Computed values

Task: estimate the r2SCAN+rVV10 result for AlB2-type titanium diboride.
Answer: share of sunlight that a flat surface absorbs 42 %, plasmonic quality −ε1/ε2 at 633 nm 0.00, reflectance at 633 nm 57 % and contrast of the reflectance between polarisations at 633 nm 0 points

Q: What does DFT-r2SCAN give for IrBe3 in C2/m?
A: The net moment is 0.00 μB/atom.

Task: estimate the DFT-r2SCAN result for sodium metavanadate in Cc.
Answer: shear modulus 27.9 GPa and Young's modulus 73.2 GPa

Task: estimate the DFT-PBEsol result for CaMgPb2 in P4/mmm (wavelength: 633, thickness: 10).
Answer: least plasma energy over polarisations 6.32 eV, reflectance at 633 nm 73 %, plasmonic quality −ε1/ε2 at 633 nm 1.27, lightness L* 85, redness a* 3 and yellowness b* 6

Task: estimate the DFT-r2SCAN result for Bi12TiO20 in I23.
Answer: density 8.96 g/cm³, energy above competing phases -8 meV/atom and cohesive energy 4.18 eV/atom
Experimentally, it has a density of 9074 kg/m³.

Task: estimate the DFT-r2SCAN result for YCd2 in P6/mmm (remark: the magnetic order is undecided).
Answer: net moment 0.05 μB/atom

Q: What does r2SCAN, of the electrons alone, at long wavelengths give for NaOH in Cmcm?
A: The refractive index is 1.525 and the birefringence is 0.031.
Measurements on NaOH (Cmcm) find a refractive index of 1.457 (orthorhombic, at 589 nm, least principal value).

Task: estimate the r2SCAN+U result for LiFeO2 in Fd-3m.
Answer: lead of parallel spins over the best other order 2 meV per magnetic atom